Q: What does HSE06+D3 give for H1 In1 O5 Se1 (P2_1/c)?
A: The volume is 12.5 Å³/atom.

Q: What does r²SCAN+rVV10 give for Cs6Li6Sc47In37Te96 (P-3m1) (no spin)?
A: The volume is 30.5 Å³/atom.

Q: What does r2SCAN give for the Hf1 O8 Ti3(102) surface (P2_1)?
A: The ionization energy is 7.52 eV.

Task: estimate the RPBE result for the Ni13 Pd2(21-3) surface (P-1).
Answer: adsorption energy of whole O2 in RPBE -1.58 eV

Task: estimate the r2SCAN result for the In2 Nd3 Ni2 Sn5(100) surface (Cmmm) (non-spin-polarized).
Answer: work function 3.94 eV

Task: estimate the r2SCAN result for the As4 O1 S1 Sn6(001) surface (Cm).
Answer: surface energy 0.25 J/m2

Q: What does r2SCAN give for P2 S1 Se1 Si2 Ti1 (Pnma)?
A: The density is 3.00 g/cm³, the energy above competing phases is 12 meV/atom, the cohesive energy is 4.45 eV/atom and the states at Fermi level is 0.03 per eV per atom.

Q: What does r2SCAN give for Ni2Al3Si (P-3m1)?
A: The volume is 15.8 Å³/atom.

Task: estimate the r2SCAN result for Al1 O10 V1 W2 (P-4).
Answer: net moment 0.00 μB/atom

Q: What does HSE06 give for AgVMoTeO8 (P21/c)?
A: The calculated least direct gap is 3.19 eV.

Task: estimate the r²SCAN, quasi-harmonic to first order result for Sc2Os (I4/mmm).
Answer: thermal expansion along c at 300 K by r2SCAN 12.9 10⁻⁶/K

Q: What does r2SCAN give for HfPd2 (I4/mmm)?
A: The net moment is 0.00 μB/atom.

Task: estimate the r2SCAN result for the C2 P1 Pb1 S2 Ta4(0001) surface (P-6m2) (slab: large).
Answer: adsorption energy of O by r2SCAN 1.01 eV

Task: estimate the r2SCAN result for Mo8 N16 Sc3 (P2/m).
Answer: bulk modulus 258 GPa

Task: estimate the r²SCAN+rVV10 result for NbVPt4 (Pmmm).
Answer: bulk modulus 261 GPa

Q: What does r2SCAN give for B1 Ni1 W1 (P-62m)?
A: The energy of formation is -0.28 eV/atom.

Q: What does r²SCAN+rVV10 give for the Ga1 Te1(11-20) surface (R3m)?
A: The surface energy is 0.70 J/m2.

Q: What does r2SCAN give for Co1 Ni3 Pt2 (P2/m)?
A: The net moment is 0.88 μB/atom.

Task: estimate the r2SCAN result for Ti10NbV17S48 (C2/m) (remark: the magnetic order is undecided).
Answer: lead of parallel spins over the best other order 2 meV per magnetic atom

Q: What does r2SCAN give for Ge1 Hf2 Sc2 Se1 Si2 (Cmcm)?
A: The shear modulus is 73 GPa and the Young's modulus is 180 GPa.

Q: What does r2SCAN give for C1 Sc1 Ti1 (F-43m)?
A: The calculated band gap is 0.00 eV.

Task: estimate the r2SCAN result for the O13 V6(001) surface (C2/m).
Answer: work function 5.24 eV

Q: What does LDA give for the Cu2 Mg3(111) surface (P4_132)?
A: The surface energy is 1.09 J/m2.

Task: estimate the r2SCAN result for Ba8 Ni1 Pt7 Si8 (R3).
Answer: energy of formation -1.00 eV/atom